bixbyite scandium sesquioxide, Mg-N pair (Mg_{Sc}–N_{O}), charge 0, on the Sc site with 6 O at 2.08 to 2.16 Å, atom: Mg with 5 O at 1.97 to 2.14 Å, part of the defect | PBEsol ΔSCF on r²SCAN geometries (remark: such values missed their lab check, which had only other elements; the frozen core may make Mg's shifts 10 to 20% too large) | core-level Mg 2p binding-energy shift (relative to Mg on Sc's site at charge -1) 0.21 eV
SiO₂/Si(110) interface, added O atom (bonded to 1 H at 0.96 Å and 1 Si at 1.63 Å with an angle of 113°; 1.9 Å into the amorphous SiO2 from the interface) at a Si dangling bond (backed by two O and one Si) with added OH (charge 0; 1.6 Å into the amorphous SiO2 from the interface) in a stack | r²SCAN ΔSCF on HSE06 geometries (remark: atoms' shifts narrowly missed their lab check; one small model of the interface) | core-level O 1s binding-energy shift (relative to the mean line inside the amorphous SiO2 without the defect) -0.56 eV
ZrO₂(001) (monoclinic, clean surface), ordered monolayer of the alcohol C10H5F17O (R-OH → RO* + H*, R = 1H,1H,2H,2H-perfluorodecyl, H* on a surface anion) | BEEF-vdW on rev-vdW-DF2 geometries (remark: not checked against measurements; the surface may rebuild to a lower form; a small difference, which magnifies errors) | reaction energy per added molecule (on going from 2.48 to 3.73 per nm², negative if favourable) -1.8 eV
H substituting for one Al atom in the first layer of the Al(111) surface, H sits at the side of the vacancy, whose formation is included | BEEF-vdW on rescaled rev-vdW-DF2 geometries (remark: the same calculation in rev-vdW-DF2 missed its lab check on pure metals) | substitution energy (H taken from gaseous ½ H2, Al returned to solid Al) 0.54 eV | segregation energy (from the like site 4.7 Å deep, negative if this site is favored) -0.66 eV
(111)-oriented rock-salt MgO/ZnO superlattice, 1 and 1 cation planes in turn, stress-free, space group R-3m, pseudocubic axes a ≤ b ≤ c | PBEsol (remark: the same calculation in r2SCAN+rVV10 missed its lab check) | soft-mode frequency along a 163 cm-1 | soft-mode frequency along b 163 cm-1 | soft-mode frequency along c 163 cm-1 | soft-mode share of the ionic permittivity along a 0.30 | soft-mode share of the ionic permittivity along b 0.30 | soft-mode share of the ionic permittivity along c 0.30
gas-phase dissociative ionization e⁻ + Pd(NH2)(acac) → Pd(acac) + NH2⁺ + 2 e⁻, acac: acetylacetonato | B2GP-PLYP-D3(BJ)//ωB97X-D3(BJ) (remark: not checked against measurements) | thermochemical threshold energy at 0 K 13.28 eV
Ag at the (101̄3)[12̄10] symmetric tilt grain boundary in hcp Ru, substituting for Ru, 2.25 solute atoms per nm² | PBEsol + Landauer transport (remark: the same calculation in r2SCAN missed its lab check on pure metals' clean boundaries; may not be converged) | specific resistance added to the clean boundary's 0.138 fΩ m² | specific resistance 0.458 fΩ m² | mean electron reflection probability 44.5 % | Landauer conductance per area 0.9710 ×10¹⁵ S/m²
ZrO₂:(Y,Cl) in the polar Pca2₁ phase, 3.12% cation-site Y and 1.56% anion-site Cl, stress-free, one quasi-random Zr31YO63Cl cell | r²SCAN+rVV10 | volume per cation site 34.35 Å³ | mean polar displacement of the anions from their fluorite sites 0.295 Å
polar orthorhombic (Pca21) ZrO₂ with Se on 3.12% of the anion sites, stress-free, Zr32O62Se2 cell, uniform polarization reversal with the polar and spacer layers swapping roles | PBEsol (remark: the same calculation in r2SCAN+rVV10 missed its lab check; real films switch at far lower fields) | intrinsic coercive field from the path's steepest slope (forward) 13.1 MV/cm | intrinsic coercive field from the path's steepest slope (backward) 8.9 MV/cm
H-adsorbed ZrN(100) (θ = 14.3 H/nm², initially adsorbate-free surface), 0.84 nm² cell | r²SCAN+rVV10 (remark: a rebuilt layer, which a real surface needn't reach; from a provisional projection) | mean H-Zr ICOHP (added H bonded to 2 Zr) -2.09 eV | mean H-Zr bond order ICOBI (added H bonded to 2 Zr) 0.39
clean a-HfO₂ slab, C atom (in C2H3O2; bonded to 2 O and C) of reacted acetic acid (split into C2H3O2 (on Hf) and H (on O)), coverage 0.84 per nm² | r²SCAN on r²SCAN+rVV10 geometries (remark: one small patch, and a learned potential made the glass; other products may be lower; less sure, as electrons probably drifted into a level that the hole pulls down) | Bader charge of C (with the core hole, counting its charge) 0.50 e | adsorbate's gain of Bader electrons with the core hole (which overstates the charge transfer) 0.22
β-phase Si₃N₄(0001), clean and reconstructed, one impact of a neutral 25 eV H atom, incident along the normal, on a line that passes 1.78 Å from N 0.8 Å below the top and 0.46 Å from Si 1.9 Å below the top, slab at 0 K, depths below the host's highest atom, negative above it | r²SCAN molecular dynamics (remark: one trajectory, not a mean) | kinetic energy of the slab (at 5.2 fs) 1.15 eV | kinetic energy of the slab (at 6.2 fs) 1.46 eV | kinetic energy of the slab (at 10.2 fs) 1.22 eV | kinetic energy of the slab (at 15.2 fs) 0.86 eV | kinetic energy of the slab (at 20 fs) 0.76 eV | kinetic energy of the slab (at 23.8 fs) 0.71 eV
diamond cubic elemental silicon, Bi-C pair (Bi_{Si}–Cᵢ), net spin 1 μB at charge 0 and 0 μB at charge -1 | HSE06 (remark: such barriers missed their lab check, and real ones can be far lower) | classical capture barrier from the configuration-coordinate curves (electron capture at charge 0) 0.21 eV | Marcus capture barrier (electron capture at charge 0) 0.16 eV | Marcus capture barrier (hole capture at charge -1) 1.23 eV
single Mo adatom at a densely packed step edge of Pd(100) | r²SCAN+rVV10 (remark: this method missed its lab check on barriers; the adatom is metastable, as it's lower once it enters or rearranges the surface; it may sink or react before it hops; the slab's magnetism may be an artefact) | hopping barrier on the upper terrace 1.389 eV | hopping barrier along the step's foot 0.891 eV | barrier for descending the step by a hop, from its upper edge 1.403 eV | Ehrlich-Schwoebel barrier by a hop (descent saddle less terrace saddle) 0.014 eV | barrier for descending the step by exchange, from its upper edge 1.403 eV | Ehrlich-Schwoebel barrier by exchange (descent saddle less terrace saddle) 0.014 eV
α-cristobalite SiO2(101) with 4.9 single silanols per nm², reaction O-SiH3* + MeOH → O-SiH2(OMe)* + H2 (co-reactant's ligand exchange; following O-H* + SiH3(NiPr2) → O-SiH3* + HNiPr2; the grafted Si is bonded to one O of the surface), 1.63 nm² cell | r²SCAN+rVV10 | highest occupied level of the slab (before the step, relative to vacuum) -8.12 eV | lowest unoccupied level of the slab (before the step, relative to vacuum) -1.52 eV | change in the cell's outward dipole (at the transition state, from the surface before the step) 0.21 e Å
a-In-Zn-O (cation ratio In:Zn = 1:2), O atom (of a hydroxyl; neighbours Zn at 1.99 Å (which has 4 O), Zn at 2.14 Å (5 O), In at 2.39 Å (6 O); H at 0.975 Å; 0.97 Å from the defect) at interstitial H (charge -1; as a hydroxyl; nearest metals Zn at 2.4 Å, In at 2.5 Å, Zn at 2.6 Å, In at 2.7 Å and Zn at 2.7 Å) | LAK on r²SCAN geometries (remark: such values missed their lab check; a learned potential made the glass; it may ionize in a larger cell; metals trap two of the electrons, and in HSE06 such forms are almost never as stable as charge +1) | quadrupole coupling C_Q of ¹⁷O -6.76 MHz | field-gradient asymmetry η 0.15
reaction AlH3(N(CH3)3)* → AlH3* + N(CH3)3* on Al-terminated θ-CuAl2(001) precovered with 3.3 (Cp) per nm², 1.83 nm² cell | r²SCAN+rVV10//rev-vdW-DF2 (remark: the same calculation in rev-vdW-DF2 missed its lab check on clean surfaces' barriers; the surface itself rearranges; an adsorbed state may be short-lived; the barrier may be far too high, as the path may not begin at the reactant's lowest pose; the saddle has no imaginary mode on a rigid slab; the layer rearranges into a higher form than its reference, and a lower one may exist; the search may have missed a lower arrangement of the layer) | activation barrier from the adsorbed reactant 0.76 eV
ordered Ga₀.₁₂₅Al₀.₈₇₅N (space group Cm), Ca atom occupying a Ga lattice site (Ca_{Ga}), an ordered alloy | DD-RSH-CAM (remark: a lower state may be missing; this method missed its lab check on levels) | emission width at 300 K (electron capture at charge 0) 0.62 eV
Al₂O₃/Si(001) interface, O atom (bonded to 1 Si at 1.67 Å and 1 Al at 1.85 Å with an angle of 134°; 3.7 Å from the defect's centre; 0.2 Å into the amorphous Al2O3 from the interface) at interstitial H (charge -1; 0.9 Å into the Si from the interface) in a stack | HSE06 ΔSCF (remark: atoms' shifts narrowly missed their lab check; one small model of the interface) | core-level O 1s binding-energy shift (relative to the mean line inside the amorphous Al2O3 without the defect) -0.85 eV
amorphous In-Ga-Zn oxide (In:Ga:Zn = 5:1:6), O atom (bonded to 3 In and 1 Ga; 3.50 Å from the defect) at interstitial H (charge -1; as a hydroxyl; nearest metals Zn at 2.6 Å, In at 2.7 Å, Ga at 2.8 Å, In at 2.9 Å and In at 2.9 Å) | r²SCAN (remark: such values missed their lab check; a learned potential made the glass; it may ionize in a larger cell; metals trap two of the electrons, and in HSE06 such forms are almost never as stable as charge +1) | quadrupole coupling C_Q of ¹⁷O 3.57 MHz | field-gradient asymmetry η 0.63
N2 adsorbed on Rh(111) precovered with 1.9 (MeCp) per nm², 1.57 nm² cell | rev-vdW-DF2 (remark: this method missed its lab check on clean surfaces; the clean surface's cell may differ in width) | change in adsorption energy from the clean surface (positive if weaker) -0.01 eV
indium gallium zinc oxide (InGaZnO₄), primary knock-on oxygen atom, layered, Ga/Zn-ordered structure, axes b < a < c, bonded to 2 Ga and 2 Zn, 182-atom cell at 0 K, kicked about 3° off the line of one of its bonds, away from that neighbour, 62° from pointing at a bonded neighbour, 102° from the c axis, on a line that passes 1.0 Å from the O atom 4.2 Å ahead | r²SCAN molecular dynamics (remark: this method missed its lab check in oxides; may be off, as a trajectory didn't conserve energy well; may depend on the k-points and the cell's size) | threshold displacement energy (for any lasting damage) 15.0 eV | threshold displacement energy (for a Frenkel pair, not necessarily of the struck atom) 15.0 eV
beta-Ga2O3 (space group C2/m), Al on Ga's site next to Zn on Ga's site, charge +1, spin 1, on the Ga site with 4 O at a mean 1.84 Å and the Ga site with 6 O at a mean 2.00 Å, about C1 symmetry, nucleus: O with 3 Ga at 1.86 to 2.01 Å, 2.41 Å from the atom with the most spin | HSE06 | isotropic ¹⁷O hyperfine coupling a -23.6 MHz | axial ¹⁷O hyperfine coupling b (A∥ = a + 2b) -18.1 MHz | quadrupole coupling eQVzz/h of ¹⁷O 1.67 MHz | field-gradient asymmetry η 0.08 | net spin on the atom (in its Voronoi cell) 0.211 electrons | net s spin on the atom (in its PAW sphere) 0.007 electrons
amorphous 2:1:3 indium-gallium-zinc oxide, In atom (bonded to 6 O at 2.10 to 2.44 Å), defect-free, quenched sample 7 | r²SCAN with semicore states (remark: such values missed their lab check, which had only other elements; a learned potential made the glass) | quadrupole coupling C_Q of ¹¹⁵In 194 MHz